Simulation summary

r2SCAN predicts that Ti2Bi in I4/mmm has a maximum magnetic moment on an individual atom of 1.38 Bohr magnetons, a magnetization of 0.00 T, an absolute DOS spin polarization at EF of 0.00 % and an energetic preference for ferromagnetism over the lowest-lying alternative ordering of -97 meV per magnetic atom.

r²SCAN+U predicts that Ba1 Cr3 O14 P4 in P21/c has a maximum magnetic moment on an individual atom of 3.15 Bohr magnetons, a magnetization of 0.00 T and an energetic preference for ferromagnetism over the lowest-lying alternative ordering of -7 meV per magnetic atom.